ZnVP2O7 (space group P21/c), (110) surface, ending in O over O and ZnVO5, from the bulk band edges by r2SCAN+U => electron affinity 2.26 eV
V₃Se₂Te₂ (space group #12), random substitutional alloy by DFT-r2SCAN => mean sizes of spin moments in atomic spheres (V) 1.99 μB
yavapaiite-type BaHfO₈P₂, vacant barium site by r2SCAN with HSE06 band edges => zero phonon line (electron capture at charge -1) 4.73 eV, relaxation energy (electron capture at charge -1) 1.60 eV, mean phonon energy (electron capture at charge -1) 84 meV, classical barrier to nonradiative capture (electron capture at charge -1) 1.53 eV, emission peak if radiative (electron capture at charge -1) 3.13 eV, emission width at 300 K (electron capture at charge -1) 0.90 eV
quadruple perovskite Cu₃ErFe₄O₁₂(100) slab, a half-occupied layer of Fe termination above 2 O by r2SCAN+U (remark: 4f levels left out) => theoretical gap at face 0.46 eV
trigonal Ga₂Mg₂Se₅ (space group #164) by r2SCAN+rVV10 => exfoliation energy 15.8 meV/Å², exfoliation energy 23 meV/atom, layer ionisation energy 5.30 eV, layer electron affinity 4.14 eV, layer thickness between outermost nuclei 12.74 Å
LuCu5 (space group F-43m), (110) surface, ending in 2 Cu over LuCu3 and, on the other side, ending in LuCu3 over 2 Cu by DFT-r2SCAN => mean surface energy 1.71 J/m², mean tensile surface stress averaged over directions 1.3 N/m
monoclinic HfO2 (space group P21/c), W on Hf's site next to a vacancy of O by DFT-HSE06 => net spin moment (charge +4) 0 μB, net spin moment (charge +3) 1 μB, net spin moment (charge +1) 1 μB, net spin moment (charge 0) 2 μB, net spin moment (charge -1) 3 μB
4H-CSi, interstitial oxygen atom by DFT-HSE06 => metastable transition level above valence band (-1/-2) 1.64 eV, metastable transition level below conduction band (-1/-2) 1.50 eV
Li2Ti6O13 (space group C2/m), Er on Li's site by r2SCAN with HSE06 band edges (remark: further charges may be stable; 4f levels left out) => transition level above valence band (+2/+1) 3.94 eV, transition level below conduction band (+2/+1) 0.69 eV
orthorhombic GeO(010) slab (space group #29), Ge termination above O by r2SCAN+rVV10 => surface energy 0.19 J/m²
monoclinic CaO₄Zn₃ (space group #8), aluminum at the zinc position, 2a position (0.5, 0, 0.49), optimal growth conditions for forming this defect by r2SCAN with HSE06 band edges => formation energy with Fermi level at valence band top (charge +1) -2.72 eV, formation energy with Fermi level at valence band top (charge 0) 0.26 eV
BiSb3Te6 (space group Cm), Pb on Bi's site, in the growth that favours it most by r2SCAN+rVV10 with HSE06 band edges => formation energy with Fermi level in mid gap -0.10 eV